r²SCAN+U run on BaVOF4 (Fdd2), at T = 300 K finished: size of cubic forces relative to harmonic forces in per cent for classical thermal motion = 17, percentage of the inverse lifetime of heat-carrying phonons due to four-phonon collisions = 21, coherence contribution to lattice thermal conductivity in percent = 41
r²SCAN and PBEsol+U run on PdPt2F9 (C2) finished: 46 component of the elastic stiffness tensor in Voigt notation = -8.6 GPa
r²SCAN+SOC run on IrAsP (P21/c), electrons (remark: The undoped crystal's own electrons and holes change the coefficient by 10 μV/K or more up to 10¹⁸ per cm³ at 900 K, and the second set's often at heavier doping and lower temperature too. Those values hang on the gap, and on giving electrons and holes the same relaxation time. r2SCAN usually makes a gap too narrow. HSE06 gives these bands a gap of 1.30 eV) finished: S (900 K, doping 1e+18 cm⁻³) = -264 μV/K, S (900 K, doping 1e+19 cm⁻³) = -481 μV/K, S (900 K, doping 1e+20 cm⁻³) = -298 μV/K, S (900 K, doping 1e+21 cm⁻³) = -153 μV/K
r²SCAN+rVV10 run on Nb2S9 (P-1), at 600 K finished: median MFP of heat-carrying phonons = 14 nm, median group velocity v_g of the heat carriers = 2.2 km/s, median lifetime of heat-carrying phonons = 6.3 ps
r²SCAN+SOC run on xenotime YPO4, free carriers (electrons) finished: largest ratio of power factor to scattering time at 300 K = 21 ×10¹⁰ W/(m K² s), largest ratio of power factor to scattering time at 600 K = 44 ×10¹⁰ W/(m K² s), largest ratio of power factor to scattering time at 900 K = 57 ×10¹⁰ W/(m K² s)
r²SCAN+U run on KNiP3O9 (R3), at 600 K finished: 50% quantile of the κ_L-weighted phonon frequency distribution for a 100 nm grain size = 77 cm-1, 90% quantile of the κ_L-weighted phonon frequency distribution for a 100 nm grain size = 698 cm-1
r²SCAN run on BaMg3TiN4 (Cm) finished: Raman shift of the strongest line = 751 cm-1, percent of the area under the Raman spectrum due to the strongest band = 16, differential Raman cross section per unit volume of the strongest line = 300 ×10⁻⁹ per cm per sr, total Raman scattering efficiency = 1900 ×10⁻⁹ per cm per sr, average electronic contribution to the dielectric constant = 5.87
r²SCAN+U+rVV10 run on CoMnO4 (Pmc2_1) finished: Co root mean square displacement (1D RMSD) at 298 K = 0.068 Å, Mn root mean square displacement (1D RMSD) at 298 K = 0.070 Å, O root mean square displacement (1D RMSD) at 298 K = 0.078 Å